{"compound": "Hg3Se2Cl2", "space_group": "I213", "system": "Hg on Se's site, in the growth that favours it most", "method": "r2SCAN+rVV10 with HSE06 band edges", "formation energy with Fermi level in mid gap [eV]": 0.84}
{"compound": "silver gallium germanium sulfide", "space_group": "I-4", "system": "substitutional Al impurity at the Ge site (Al_Ge), under the most favorable growth conditions for the defect", "method": "r2SCAN with HSE06 band edges", "remark": "further charges may be stable", "formation energy with Fermi level in mid gap [eV]": 0.05}
{"compound": "HgBeS2", "space_group": "I-42d", "system": "native S interstitial (S_i), under the most favorable growth conditions for the defect", "method": "r2SCAN with HSE06 band edges", "formation energy with Fermi level in mid gap [eV]": 2.25}
{"compound": "CaCuSF", "space_group": "P4/nmm", "system": "O on F's site, in the growth that favours it most", "method": "r2SCAN with HSE06 band edges", "formation energy with Fermi level in mid gap [eV]": -0.23}
{"compound": "spinel CdSc2Se4", "system": "substitutional Mg impurity at the Sc site (Mg_Sc), under the most favorable growth conditions for the defect", "method": "r2SCAN+rVV10 with HSE06 band edges", "formation energy with Fermi level in mid gap [eV]": 0.43}
{"compound": "MgCd4Te5", "space_group": "R3m", "system": "native Te interstitial (Te_i), under the most favorable growth conditions for the defect", "method": "r2SCAN+rVV10 with HSE06 band edges", "formation energy with Fermi level in mid gap [eV]": 1.71}
{"compound": "ErCuS2", "space_group": "Pnma", "system": "native Er interstitial (Er_i), under the most favorable growth conditions for the defect", "method": "r2SCAN with HSE06 band edges", "formation energy with Fermi level in mid gap [eV]": 3.43}
{"compound": "SrCaSn", "space_group": "Pnma", "system": "Ca vacancy (V_Ca), under the most favorable growth conditions for the defect", "method": "r2SCAN with HSE06 band edges", "formation energy with Fermi level in mid gap [eV]": 1.38}
{"compound": "TeSe5", "space_group": "C2", "system": "substitutional F impurity at the Se site (F_Se), 4c site (0.11, 0.62, 0.82), most favorable growth conditions for this defect", "method": "r2SCAN+rVV10 with HSE06 band edges", "formation energy with Fermi level in mid gap [eV]": 1.27}
{"compound": "GaAl2Sb3", "space_group": "Cc", "system": "native Sb interstitial (Sb_i), under the most favorable growth conditions for the defect", "method": "r2SCAN+rVV10 with HSE06 band edges", "formation energy with Fermi level in mid gap [eV]": 3.40}
{"compound": "BaSr2GaO4F", "space_group": "I4/mcm", "system": "interstitial H (H_i), under the most favorable growth conditions for the defect", "method": "r2SCAN with HSE06 band edges", "formation energy with Fermi level in mid gap [eV]": 0.84}
{"compound": "KTbS2", "space_group": "R-3m", "system": "K vacancy (V_K), under the most favorable growth conditions for the defect", "method": "r2SCAN+rVV10 with HSE06 band edges", "remark": "further charges may be stable", "formation energy with Fermi level in mid gap [eV]": 0.23}